First-principles data

| formula | case | functional | remark | relative TS energy ΔE_TS (w.r.t. the gas-phase reactant and guest-free glass) [eV] | activation barrier ΔE‡ referenced to the molecule's most stable precursor state at the bond [eV] |
|---|---|---|---|---|---|
| organosilicate glass (SiCOH) with CH3/Si = 1 (Si22C22O33H66 model) | reaction Si-O + CH3OH → Si-OCH3 + H-O of one molecule with one Si-O bond, one bond chosen as representative, 1.63 Å long, coordination 3 O + 1 C at the attacked Si and 2 Si at the leaving O, angle at that O 130° | r2SCAN+rVV10 | barely checked against measurements; the glass is a bond-switching model; probably about 0.2 eV too low, to judge by coupled cluster on molecules | 1.40 | 1.89 |
| GeSe in non-crystalline form | reaction Ge-Se + NH3 → Ge-NH2 + H-Se of one molecule with one Ge-Se bond, one site picked for a low-lying product, d(Ge–Se) = 2.51 Å, ∠Ge–Se–Ge = 101°, attacked Ge bound to 3 Se, leaving Se to 2 Ge | r2SCAN on r2SCAN+rVV10 geometries | barely checked against measurements; a learned potential made the glass; probably about 0.2 eV too low, to judge by coupled cluster on molecules; the attacked bond doesn't fully break | 1.63 | 1.24 |